First-principles data

LiF (Fm-3m), +1% biaxial strain in the (111) plane by revPBE => computed VBM–CBM gap 9.23 eV [experiment: unstrained LiF (Fm-3m): band gap = 13.7 eV (single crystal, optical absorption)]